{"compound": "Ge-doped cubic BN (F-43m) with 6.25% of the N sites substituted (5.3×10²¹ cm⁻³)", "system": "periodic array of neutral dopants, at the undoped r2SCAN lattice, site symmetry -43m, no spin-orbit coupling", "method": "HSE06 on r2SCAN geometries", "remark": "not checked against measurements; another form is close in energy, and other methods may prefer it; its carriers are neither clearly free nor bound; the valence band edge is ill-defined", "calculated mean energy of the minority-spin Ge p level in the gap (above the valence band edge) [eV]": 2.10, "calculated bottom of the minority-spin Ge p level in the gap (above the valence band edge) [eV]": 1.89, "calculated top of the minority-spin Ge p level in the gap (above the valence band edge) [eV]": 2.35, "filling of the minority-spin Ge p level in the gap [%]": 83, "share on Ge of the minority-spin Ge p level in the gap [%]": 36}